SrMgIn3 (I-4m2), r2SCAN structure | r2SCAN + spin-orbit coupling | a-axis ρ₀λ figure of merit in the constant-mean-free-path approximation 20.9 ×10⁻¹⁶ Ω m² | product of bulk resistivity and electron mean free path for current along c, with constant mean free path 45.6 ×10⁻¹⁶ Ω m² | constant-mean-free-path ρλ (harmonic mean over the three principal axes) 25.5 ×10⁻¹⁶ Ω m²
W on Ga's site with added F near the interface of amorphous SiO2 on amorphous InGaZnO4 (model 2), 4.0 Å into the amorphous InGaZnO4 from interface 1 | r²SCAN (remark: one site in one model; includes a wider rearrangement of the stack; an unsure charge correction; not checked against measurements) | reaction energy of passivation with F2 as the atomic reservoir, E_F at midgap of amorphous InGaZnO4 (negative if exothermic) -2.85 eV | ΔE_pass for HF → passivated defect + 1/2 H2, E_F at midgap of a-InGaZnO4 (negative = exothermic) -0.03 eV
amorphous multicomponent oxide with In, Ga and Zn cations in a mole ratio of 1:4:1, Ga atom (bonded to 4 O; 3.32 Å from the defect) at an O vacancy (charge 0; the missing O was bonded to 1 In and 2 Ga; nearest metals Ga at 1.6 Å, Ga at 1.7 Å, In at 2.0 Å, Ga at 3.0 Å and Ga at 3.3 Å) | LAK on r2SCAN geometries (remark: such values missed their lab check; a learned potential made the glass) | ⁷¹Ga NMR quadrupolar coupling parameter C_Q -17.4 MHz
reduced-density amorphous InGaZnO4 (ρ = 4.75 g cm⁻³), O atom (bonded to 2 In and 1 Ga; 2.50 Å from the defect) at an O vacancy (charge 0; the missing O was bonded to 2 In and 1 Ga; nearest metals Ga at 1.6 Å, In at 1.8 Å, In at 2.4 Å, Ga at 3.4 Å and In at 3.6 Å) | HSE06 on r2SCAN geometries (remark: such values missed their lab check; a learned potential made the glass) | ¹⁷O NMR quadrupolar coupling parameter C_Q 5.75 MHz
reaction Ru(cymene)(tmm)* → Ru(CH2C(CH)CH2)(cymene)* + H* on Ru(0001), cymene: p-cymene, tmm: trimethylenemethane | harmonic transition-state theory on optB88-vdW//rev-vdW-DF2 (remark: the same calculation in rev-vdW-DF2 missed its lab check on barriers; the path may rise further; only an estimate, as no saddle converged) | log10 of the rate constant of the forward reaction in s⁻¹ at 200 °C 6.9 | log10 of the rate constant of the forward reaction in s⁻¹ at 300 °C 7.9 | log10 of the rate constant of the forward reaction in s⁻¹ at 400 °C 8.5 | log10 k_b (s⁻¹ per site, unit coverages) at 300 °C -17.8 | common logarithm of the reaction probability per molecule striking the surface from the gas at 300 °C 0.0
dissociative electron ionisation of an isolated ZnCl2(NH3) molecule into ZnCl(NH3)⁺, atomic chlorine and 2 outgoing electrons | ωB97M-V//ωB97X-D3(BJ) (remark: not checked against measurements) | reaction threshold energy from thermochemistry at 0 K 10.74 eV
hexagonal La2O3 (P-3m1), Sc on La's site, in its lowest form at each charge | DD-r2SCAN (remark: the supercell may bias an open shell's anisotropy; not checked against measurements) | minimum principal component of the elastic dipole tensor, charge state +1, Fermi level at the valence band maximum (positive for expansion) -5.5 eV | P_2 (principal elastic dipole components ordered P_1 ≤ P_2 ≤ P_3, positive = expansive), q = +1, E_F = E_VBM -5.2 eV | largest eigenvalue of the defect force-dipole tensor at charge +1, with the Fermi level at the valence band edge (positive when the defect expands the lattice) 0.0 eV
amorphous multicomponent oxide with In, Ga and Zn cations in a mole ratio of 2:1:3, In atom (with a share of the trapped electrons; neighbours O at 2.05, 2.27, 2.29 and 2.58 Å; nearest metal Zn at 2.59 Å; 4.78 Å from the defect) at an O vacancy holding one H (charge -1; as H on metal; the missing O was bonded to 2 In and 2 Zn; nearest metals Zn at 1.9 Å, In at 1.9 Å, Zn at 2.3 Å, In at 2.6 Å and Zn at 3.7 Å) | r²SCAN (remark: a learned potential made the glass; it may ionize in a larger cell; metals trap two of the electrons, and in HSE06 such forms are almost never as stable as charge +1) | change in atomic-sphere s occupancy Δn_s (same atom, with the defect minus without) 0.19
gas-phase ion-pair formation e⁻ + SiPhF3 → SiPhF2⁺ + F⁻ + e⁻ | r2SCAN-D4//ωB97X-D3(BJ) (remark: not checked against measurements) | reaction threshold energy from thermochemistry at 0 K 10.69 eV
gas-phase dissociative electron attachment e⁻ + W(NMe2) → W + NMe2⁻ | r2SCAN-D4//ωB97X-D3(BJ) (remark: not checked against measurements; includes a large, rough spin-orbit shift; a ground state's spin is unsure) | reaction threshold energy from thermochemistry at 0 K 2.61 eV
amorphous gallium-zinc oxide (1:5 Ga:Zn), O atom (bonded to 4 Zn; 4.00 Å from the defect) at an O vacancy holding two H (charge +2; as one H on metal and a hydroxyl; the missing O was bonded to 4 Zn; nearest metals Zn at 2.1 Å, Zn at 2.2 Å, Zn at 2.3 Å, Zn at 2.8 Å and Zn at 3.7 Å) | r²SCAN (remark: such values missed their lab check; a learned potential made the glass) | ¹⁷O NMR quadrupolar coupling parameter C_Q 1.38 MHz | EFG asymmetry parameter η 0.54
the coincidence interface of NiAl(110) with Ta-terminated WC-type TaN(0001), matched at 13:20 surface cells, rotated by 16.1°, TaN strained by 1.5% and -0.6% | r2SCAN+rVV10 (remark: not checked against measurements; an idealized interface) | work of separation for cleavage within the NiAl, with its interfacial layer left attached 3.59 J/m2
unsaturated bond on a Si atom bonded to three C atoms, close to the interface of SiO2 on 4H-SiC(1-100), 0.2 Å into the 4H-SiC from interface 1, total charge 0, reaction: Si• + H2 → Si-H + H | r2SCAN+rVV10 (remark: one path at one site in one model; the same calculation in HSE06 missed its lab check) | energy of the reaction-path starting point relative to the neutral dangling bond and H2 at infinite separation -0.12 eV | reaction energy for infinitely separated reactants and products 0.74 eV
gaseous MoF(NH2), name: amidofluoromolybdenum | ωB97M-V//ωB97X-D3(BJ) | change in cation energy upon geometry optimization from the neutral structure -0.28 eV
an adatom of Mo on free-standing monolayer 2H-WS2 | rev-vdW-DF2 | stable charge state at midgap Fermi level 1 e
CH3CHCH(ads) on CoAl(110) with Al/Co termination | optB88-vdW//rev-vdW-DF2 (remark: the same calculation in rev-vdW-DF2 missed its lab check) | formation energy referenced to gas-phase CH4 and H2 2.02 eV
orthorhombic PdF2 (Pbca, orthorhombic) | RPBE//rev-vdW-DF2 (remark: open d shells are described poorly without a U; only collinear orders in a small cell were searched) | net magnetic moment per f.u. 0.00 Bohr magnetons | largest local moment 1.23 Bohr magnetons
amorphous HfO2 with 6.7 OH per nm², surface Hf atom (bonded to 6 O, and to F of the adsorbate; 3.1 Å below the adsorbate-free surface's top heavy atom) beside intact adsorbed XeF2, coverage 0.84 per nm² | r2SCAN on r2SCAN+rVV10 geometries (remark: one small patch, and a learned potential made the glass; at best metastable, as a reacted form is lower) | atoms-in-molecules (AIM) charge on Hf in the ground state 2.66 e | final-state partial charge on Hf from Bader analysis, including the charge of the core hole 2.81 e
intralayer O interstitial in free-standing monolayer 2H-MoS2 | HSE (remark: the same atoms are lower as another defect; such sites, shapes and spins missed their lab check) | total spin magnetization for charge state +1 1 Bohr magnetons | d_NN(O–Mo), q = +1 1.96 Å | Bader partial charge on the O atom, cell charge +1 -0.99 e | total spin magnetization for charge state 0 0.0 Bohr magnetons | d_NN(O–Mo), q = 0 1.93 Å | Bader partial charge on the O atom, cell charge 0 -1.13 e
tetragonal P42/nmc ZrO2 with Ti substituting 6.25% of the cations, fully relaxed Zr30Ti2O64 supercell, one special quasi-random structure | r2SCAN+rVV10 | Q_Bader(Ti), mean 2.33 e | Q_Bader(Zr), mean 2.70 e | Q_Bader(O), mean -1.34 e
monoclinic P21/c Hf0.5Zr0.5O2 co-doped with Ge (6.25%) and Ti (6.25%) on the cation sublattice, fully relaxed Hf14Zr14Ge2Ti2O64 supercell, one special quasi-random structure | r2SCAN+rVV10 | effective coordination number of Ti 5.8 | average length of bonds to Ti 2.002 Å | effective coordination number of O 3.2 | average length of bonds to O 2.100 Å
HfZrO4 (Pc), Cu migration by the interstitial mechanism, an ordered alloy, path: the lowest for long-range travel along one line, charge +1 | r²SCAN (remark: a rival form or path lies close; not checked against measurements) | lowest eigenvalue of the saddle-point elastic dipole tensor relative to the orientation-averaged ground state (positive for lattice expansion) -2.5 eV | intermediate principal component of the activation elastic dipole, saddle point minus orientation-averaged ground state (positive if it expands the crystal) 1.8 eV | largest eigenvalue of ΔP_ij = P_ij(saddle) − ⟨P_ij(ground state)⟩ averaged over orientations (positive for lattice expansion) 13.1 eV
polar orthorhombic (Pca21) Hf0.5Zr0.5O2 with Pb on 9.38% of the cation sites and compensating vacancies on 4.69% of the O sites, stress-free, one quasi-random Zr15Hf14Pb3O61 cell, uniform polarization reversal with oxygen crossing the cation planes, through Pbcm | r2SCAN+rVV10 | cell volume per cation at the saddle point 33.48 Å3 | theoretical bandgap energy (at the transition state) 3.19 eV
epitaxial Al0.25Ga0.75N on GaN(0001) with no misfit strain relaxation, interstitial H (charge +1; 4.9 Å into the Al0.25Ga0.75N from the interface at the N face (000-1) of GaN; nearest its centre are H at 0.0 Å, N at 1.0 Å and Ga at 1.9 Å) in a stack | PBEsol on HSE06 geometries (remark: atoms' shifts narrowly missed their lab check; one small model of the interface; the alloy is an ordered stand-in) | change in initial-state N 1s binding energy caused by the defect at one atom 1.0 Å from its centre 0.73 eV | change in initial-state Ga 2p binding energy caused by the defect at one atom 1.9 Å from its centre 1.16 eV | change in initial-state Al 2p binding energy caused by the defect at one atom 2.4 Å from its centre 0.32 eV | mean defect-induced chemical shift of the gallium 2p binding energy (initial state, 2 atoms at 2.4 Å from the defect centre) 0.37 eV | mean defect-induced chemical shift of the nitrogen 1s binding energy (initial state, 3 atoms at 2.7 Å from the defect centre) 0.59 eV | mean defect-induced chemical shift of the nitrogen 1s binding energy (initial state, 3 atoms at 3.2 Å from the defect centre) 0.30 eV
the reaction RhCp(CO)2* + O* → Rh(cyclo[CCHCHCHCH])(CO)2* + OH* on Rh(111) | optB88-vdW//rev-vdW-DF2 (remark: this method puts whole depositions too far uphill; a ligand is bound by another atom than usual) | reaction energy with each species adsorbed separately -0.40 eV
elementary step AlClI* → AlI* + Cl* at the Al/Ir-terminated (110) surface of IrAl | rev-vdW-DF2 (remark: this method puts whole depositions too far uphill) | reaction energy with each species adsorbed separately 0.31 eV
reaction Ru(CO)4* → Ru(CO)3* + CO* on Al-terminated RuAl(100) precovered with 3.7 C2H5 per nm², slab area 1.07 × 10⁻¹⁴ cm² per cell | harmonic transition-state theory on r2SCAN+rVV10//rev-vdW-DF2 (remark: the same calculation in rev-vdW-DF2 missed its lab check on clean surfaces' barriers; the layer rearranges into a higher form than its reference, and a lower one may exist; may be too fast, as any rise to the separated fragments isn't counted) | log10 of the probability of reaction per impinging gas molecule at 300 °C, provided the layer does not block it 0.0
cubic Nb (Im-3m, cubic), freestanding (110) thin film (t = 1.88 nm), [001] transport, 8 ML slab, 300 K | PBEsol on rescaled r2SCAN geometries (remark: not checked against measurements) | ballistic electrical conductance per unit transverse length 40.5 G₀/nm | G_ballistic/A 1.69 ×10¹⁵ S/m² | (G_bal/A)/(G_bal/A)_bulk 0.854 | σ/σ_bulk (same constant τ) 0.784
one Ir atom on free-standing graphene with a divacancy whose 4 rim atoms are replaced by O | r2SCAN+rVV10 (remark: this method missed its lab check; a lower state that displaces an atom of the sheet isn't counted) | depth of the deepest binding site below the free-atom energy (positive if bound) 2.78 eV | energy change on moving one Ir atom from the bulk to its most stable site 4.81 eV | energy at the most stable site relative to an adatom on the pristine sheet -1.59 eV
OH/NH-terminated β-Si3N4(0001) (6.0 OH/nm², 6.0 NH/nm²), etch step (*N)2(*NH)SiF + HF(g) → (*N)(*NH)SiF2 + *NH (HF breaking the Si-N back bond (to *N)), simulation box with 1.50 nm² in-plane area | HSE06-D3(BJ)//r2SCAN+rVV10 with a ωB97M-V cluster correction (remark: r2SCAN+rVV10 missed its lab check on barriers; the saddle may be that of another motion; the surface is metastable, as it has a lower form) | intrinsic activation barrier (referenced to the adsorbed reactants) 1.27 eV | E_TS (relative to separated reactants) 0.80 eV | reverse barrier 0.59 eV
cubic TiN (Fm-3m, cubic), tensile axis ∥ [100], all other σ_ij = 0 | r²SCAN (remark: past the first instability in r2SCAN) | ε_trans along [010] at ε_axial = +10% -1.4 % | ε_trans along [010] at ε_axial = +12.5% -1.8 % | ε_trans along [010] at ε_axial = +15% -2.1 % | ε_trans along [010] at ε_axial = +17.5% -2.4 %
gas-phase reaction NbPhF4 → NbF4 + Ph | a collision-limit estimate on ωB97M(2)//PBE0-D3(BJ) (remark: not checked against measurements) | upper limit of log10 k∞ (k∞ in s⁻¹) at 200 °C -11.5 | upper limit of log10 k∞ (k∞ in s⁻¹) at 300 °C -6.1 | upper limit of log10 k∞ (k∞ in s⁻¹) at 400 °C -2.3